Crystal, Space group, Case, Method, Remark, Result
"HfO2(-111) (monoclinic, fluorinated, F coverage 18.3 nm⁻²)", -, "surface F atom (bonded to 2 Hf; 0.4 Å below the adsorbate-free surface's top heavy atom; one of 2 alike) beside intact adsorbed aniline, θ = 0.76 nm⁻²", r2SCAN on r2SCAN+rVV10 geometries, "the surface is metastable, as it has a lower form; a bond of the surface opens", "Q_Bader of F (ground state) -0.72 e; Bader charge on core-ionised F, counting the hole's positive charge 0.00 e; highest minus lowest initial-state F 1s core-level shift (CLS) among like atoms 0.27 eV"
quartz (silicon(IV) oxide), "P3221, trigonal", "complex formed by a F interstitial defect and N incorporated on the O sublattice, charge 0, atom: F with 1 N at 1.45 Å, part of the defect", r2SCAN meta-GGA, -, QTAIM atomic charge of F in the ground state -0.40 e
"bare NiSi(010), in the setting Pnma, whose b is the shortest axis", -, "F atom (bonded to Si of the surface) of adsorbed atomic F, coverage 0.89 per nm²", r2SCAN on r2SCAN+rVV10 geometries, "the thin slab distorts; the surface is metastable, as it has a lower form", "Q_Bader of F (ground state) -0.87 e; Bader charge on core-ionised F, counting the hole's positive charge -0.08 e; gain in QTAIM electron population of the adsorbate due to the core hole (exaggerates the charge transfer) 0.21"
α-aluminium oxide, -, "complex formed by F incorporated on the O sublattice and Cl incorporated on the O sublattice, charge 0, atom: F with 2 Al at 1.75 to 1.88 Å and 2 O at 2.28 Å, part of the defect", r2SCAN meta-GGA, -, QTAIM atomic charge of F in the ground state -0.95 e
Cl–Si(100)(2×1) with one Si–Cl bond per dimer atom, -, "F atom (in F4Hf; bonded to Hf, and to Si of the surface) of reacted HfF4 (turned into ClF4Hf (with Cl from the slab, on Si)), θ = 0.85 nm⁻²", r2SCAN on r2SCAN+rVV10 geometries, other products may be lower, "Q_Bader of F (ground state) -0.87 e; Bader charge on core-ionised F, counting the hole's positive charge -0.09 e; gain in QTAIM electron population of the adsorbate due to the core hole (exaggerates the charge transfer) 0.22"
bare Mo(110) surface, -, "F atom (bonded to 3 Mo of the surface; one of 2 alike) of reacted XeF2 (split into Xe (on Mo) and 2 × F (on Mo)), θ = 0.89 nm⁻²", r2SCAN on r2SCAN+rVV10 geometries, other products may be lower, "Q_Bader of F (ground state) -0.76 e; Bader charge on core-ionised F, counting the hole's positive charge -0.09 e; gain in QTAIM electron population of the adsorbate due to the core hole (exaggerates the charge transfer) 0.35"
amorphous Si3N4 with 4.3 NH2 and 4.3 NH per nm², -, "F atom (bonded to Si of the surface) of reacted SiF4 (split into F3Si (on N) and F (on Si)), coverage 0.86 per nm²", r2SCAN on r2SCAN+rVV10 geometries, "one small patch, and a learned potential made the glass; the surface is metastable, as it has a lower form; other products may be lower", "Q_Bader of F (ground state) -0.87 e; Bader charge on core-ionised F, counting the hole's positive charge -0.05 e; gain in QTAIM electron population of the adsorbate due to the core hole (exaggerates the charge transfer) 0.14"
InGaZnO4, P2/m, "Al on Ga's site next to F on O's site, Ga and Zn ordered in rows, charge +1, on the O site with 1 Ga at 1.94 Å and 3 In at 2.21 to 2.23 Å, atom: F with 1 Al at 2.04 Å and 3 In at 2.39 to 2.43 Å, part of the defect", r2SCAN meta-GGA, -, QTAIM atomic charge of F in the ground state -0.86 e